TiRuSi (space group Pnma) by MS0 (remark: doubtful: it includes the strain energy of another functional's geometry) -> formation energy -0.79 eV atom⁻¹
Bi1 In2 O6 Sb1 (space group No. 146) by DFT-PBEsol -> formation energy -1.46 eV atom⁻¹
Hf2Ni2GaSb (space group I-42d) by DFT-r2SCAN -> formation energy -0.73 eV atom⁻¹
Mo1 Nb3 Ta1 (space group No. 2) by r2SCAN+SOC (remark: doubtful: it includes the strain energy of another functional's geometry) -> formation energy -0.07 eV atom⁻¹
Cr1 In1 O8 Sc1 W1 (space group No. 156) by N12 (remark: doubtful: it includes the strain energy of another functional's geometry) -> formation energy -2.08 eV atom⁻¹
Ag7 Cu2 (space group No. 2) by DFT-PBEsol -> formation energy 0.06 eV atom⁻¹
Ca1 In2 Ni2 (space group No. 12) by DFT-PBEsol -> formation energy -0.27 eV atom⁻¹
S10 Ti2 Zr3 (space group No. 12), 2D sheet, 1 ML by DFT (LDA) (remark: doubtful: it includes the strain energy of another functional's geometry) -> formation energy -1.58 eV atom⁻¹